Calculated properties

Pb5S2SeTe2 [I4mm], +1.6% biaxial strain in the (110) plane / LAK / computed direct gap E_g,dir 1.155 eV
O [C2/m], at 6 GPa / HSE06+D3(BJ) / computed direct gap E_g,dir 1.747 eV
KRb3Li4Te4 [I4mm], -1.5% biaxial strain in the (001) plane / PBEsol / computed direct gap E_g,dir 2.355 eV
Mg2ZrPbO6 [R3] / HSE06 / computed direct gap E_g,dir 4.138 eV / hole effective mass m_h* harmonically averaged over directions 2.100 mₑ
MgSc2SiSe6 [R-3, no. 148] / DSH / computed direct gap E_g,dir 1.402 eV
Cd3Zn2S3Te2 [I-4m2, no. 119] / r2SCAN / computed direct gap E_g,dir 1.036 eV
C6H4BBrO2 [C2/c], -2.25% biaxial strain in the (001) plane / r2SCAN / computed direct gap E_g,dir 4.084 eV
C5H10F6N2O4Se2 [P2_1/c, no. 14] / DD-RSH-CAM / computed direct gap E_g,dir 8.591 eV
MgLi2SiSe4 [I-42m, no. 121] / HSEsol / computed direct gap E_g,dir 3.387 eV / median of the optical transition energies 7.352 eV
Mg3Zn3Se5Te [P3m1, no. 156] / HSE06 / computed direct gap E_g,dir 1.726 eV
Rb2MgIBr3 [Immm], at 6 GPa / optB86b-vdW / computed direct gap E_g,dir 4.251 eV
MgAl2O4 spinel / AM05 / computed direct gap E_g,dir 5.367 eV
orthorhombic SiS2, -1.5% biaxial strain in the (010) plane / HSE06+D3 / computed direct gap E_g,dir 4.498 eV / median of the optical transition energies 8.856 eV / strain energy E_s 2.630 meV atom⁻¹ / mean biaxial stress (tension positive) -1.037 GPa
ilmenite-type LiNbO3 [R-3, no. 148], +0.75% uniaxial strain along [1-100] / HSE06 / computed direct gap E_g,dir 5.590 eV / strain energy E_s 0.238 meV atom⁻¹ / stress along the uniaxial loading direction (positive for tension) 1.166 GPa; vs measured: unstrained LiNbO3 (R3c): smallest direct gap 3.9 eV (single crystal, 298 K, direct transition)
ZnO2 [Pa-3] / r2SCAN / computed direct gap E_g,dir 2.932 eV
C6H11Cl3O2 [P2_1/c, no. 14] / r2SCAN+D3(BJ) / computed direct gap E_g,dir 6.030 eV
C10H7F2N3O [P-1], at 1.5 GPa / MGGAC / computed direct gap E_g,dir 3.682 eV
MgZn2Cl6 [C2/m, no. 12], -1.5% biaxial strain in the (001) plane / PBE0 / computed direct gap E_g,dir 6.821 eV
LiZn2GaO4 [I-42m] / r2SCAN0 / computed direct gap E_g,dir 4.591 eV
KInO2 [R-3m, no. 166] / HSE06 / computed direct gap E_g,dir 2.164 eV
SnPt2SSe5 [P3m1], -1.2% biaxial strain in the (0001) plane / HSE06+D3 / computed direct gap E_g,dir 1.528 eV / strain energy E_s 3.643 meV atom⁻¹ / mean biaxial stress (tension positive) -2.116 GPa
CuGaTeS [Cc, no. 9] / HSE06 / computed direct gap E_g,dir 1.707 eV
YAuO2 [P6_3/mmc, no. 194], -3% uniaxial strain along [11-20] / HSE06@PBE / computed direct gap E_g,dir 3.358 eV
TiSi3O8 [Cmmm, no. 65] / GW (G0W0@r2SCAN) / computed direct gap E_g,dir 4.212 eV
La2Y2O4I3Br [I4mm, no. 107] / optB88-vdW / computed direct gap E_g,dir 3.310 eV
C28H22O2S4 [P2_1/c, no. 14], at 2 GPa / optB88-vdW / computed direct gap E_g,dir 1.252 eV
Sr3Al3Si2SbO14 [P321, no. 150], -0.75% biaxial strain in the (0001) plane / mBEEF / computed direct gap E_g,dir 5.174 eV
CsPbI3 [Cmcm, no. 63] / GW (G0W0@r2SCAN) / computed direct gap E_g,dir 3.718 eV
C2H6Zn [P2_1/c, no. 14], at 4 GPa / HSE06+D3 / computed direct gap E_g,dir 5.648 eV
K2CaTa2O7 [I4/mmm, no. 139] / DD-RSH-CAM / computed direct gap E_g,dir 5.812 eV
SrYF5 [P4/mmm] / GW (G0W0@PBEsol) / computed direct gap E_g,dir 9.867 eV
PbI2 [Pnma, no. 62] / HSE06 / computed direct gap E_g,dir 3.092 eV / hole effective mass m_h* harmonically averaged over directions 1.816 mₑ; vs measured: PbI2 (hexagonal, P-3m1): band gap 2.3 eV (300 K, direct)